compound	space group	functional	remark	result
Ni(111) in contact with SrHfO3(001)	-	r²SCAN+rVV10	this method failed a lab check: a work of adhesion's change between two substrates	reversible work per unit area to separate the interface into two free surfaces 1.55 J/m²; work of adhesion W_ad (at most 2γ_metal) 1.55 J/m²; Young contact angle θ_Y 112 °
MgBr2/ZrS3 vdW heterojunction	-	HSE06 with r²SCAN's spin-orbit shift	-	calculated E_g(ZrS3) 2.01 eV; calculated E_g(MgBr2) 5.90 eV
orthorhombic PtF4(010)/hexagonal MoTe2(0001) heterojunction	-	r²SCAN+rVV10 with HSE06 band edges	-	VBM of PtF4 relative to MoTe2 -1.98 eV; CBM of PtF4 relative to MoTe2 0.118 eV
CaF2-type NiSi2(110) grown on cubic InSb(110)	-	r²SCAN+rVV10	-	shortest interatomic distance across the interface 2.60 Å; interfacial dipole 0.498 eV
orthorhombic YSi(001)/orthorhombic AlGaN2(010) [wurtzite (10-10)] contact	-	r²SCAN+rVV10 with HSE06 band edges	this method failed a lab check: a barrier's change between two metals on one substrate	n-type SBH 1.82 eV; p-type SBH 2.57 eV
Pbcn V2C(111) on F-43m HoAuSn(100)	-	r²SCAN+rVV10 with HSE06 band edges	this method failed a lab check: a barrier's change between two metals on one substrate; 4f levels left out	n-type SBH 0.151 eV; p-type SBH -0.111 eV
orthorhombic Bi2TeO6(111) grown on hexagonal BN(0001)	-	r²SCAN+rVV10	-	work per unit area to separate the interface into two free surfaces 0.352 J/m²; shortest interatomic distance across the interface 2.56 Å; interfacial dipole 0.357 eV
MgNi2O3	Immm	r²SCAN+rVV10	-	shear elastic modulus 116 GPa; Young's modulus 292 GPa
tetragonal Ag4SiO4(111) grown on ferroelectric orthorhombic HfO2(110)	-	r²SCAN+rVV10	-	work per unit area to separate the interface into two free surfaces 1.64 J/m²; shortest interatomic distance across the interface 2.09 Å; interfacial dipole 0.536 eV
hexagonal Mg(0001)/monoclinic LaTaO4(100) contact	-	r²SCAN+rVV10 with HSE06 band edges	this method failed a lab check: a barrier's change between two metals on one substrate	n-type SBH 0.275 eV; p-type SBH 4.72 eV
I4/mcm W5Si3(101) on Pna21 CdP2(010), fit 2	-	r²SCAN+rVV10	-	shortest interatomic distance across the interface 2.35 Å; interfacial dipole 0.872 eV
SnS2/ZrNBr vdW heterojunction	-	r²SCAN+rVV10 with HSE06 band edges	this method failed a lab check: barrier for holes	VBM of ZrNBr relative to SnS2 0.383 eV